First-principles data

Pt on the Ir site (PtIr) in arsenopyrite-type IrN2 (1 in 12) was studied in r²SCAN+rVV10, where its calculated electronic gap between occupied and empty levels equals 0.105 eV.
tetragonal PtMg2 (space group I4/mcm) was studied in PET-OMAD-S (machine-learned potential), where its mean atomic volume equals 19 A^3/atom.
Within rev-vdW-DF2, a (110) film of Hf4C3N (about 11 Å thick ({100} on the underlying cubic axes), with O for the outermost C) is found to have a density of states N(E) averaged over approximately E_F ± 0.2 eV of 0.417 states/eV per atom.
Within HSE06, Cs4Cu3AgO4 (space group Fmm2) is found to have a mean atomic volume of 26 A^3/atom.
The (1 0 0) surface of orthorhombic PdV4 (space group Fmmm) (9.2 Å film) was studied in HSEsol, where its density of states N(E) averaged over approximately E_F ± 0.2 eV equals 0.774 states/eV per atom.
Within HSE06, the (1 0 0) surface of tetragonal AlPdMg4 (space group I422) (13.4 Å film) is found to have a calculated band-gap energy of 0.0 eV.
Au substituting for Cu in Bi2CuO4 (space group I4/mmm) (1 in 5) was studied in r2SCAN, where its substitutional energy equals 1.0 eV.
Within r²SCAN+rVV10, Ga substituting for V in tetragonal LaVO4 (space group I41/amd) (1 in 6) is found to have a net spin magnetisation per cell of 2 μ_B and a maximum site-projected spin moment of 0.380 μ_B.
The (1 0 0) surface of tetragonal Tl2MgSiSe4 (space group I-42m) (11.9 Å film) was studied in PET-MAD-S 1.6 (machine-learned potential), where its surface energy equals 0.2 J/m².
Within r²SCAN+SOC, a neutral Ge vacancy (site 1 of 4) in Ge3C2 (space group I-4m2) (50-atom cell, Ge-rich) (remark: doubtful: it includes the strain energy of another functional's geometry) is found to have a defect formation enthalpy ΔH_f of 4.6 eV.
Within LDA, trigonal PbAl2La2Ge3 (space group P3m1) is found to have a density of states N(E) averaged over approximately E_F ± 0.4 eV of 0.454 states/eV per atom and a mixing energy relative to LaAlGe2 and LaAlPb2 in the P-3m1 structure of 40.29 meV atom⁻¹.
Ba substituting for Sr (site 1 of 2) in Sr8Sb5Te (space group I-4) (1 in 16) was studied in TM, where its density of states N(E) averaged over approximately E_F ± 0.4 eV equals 0.588 states/eV per atom.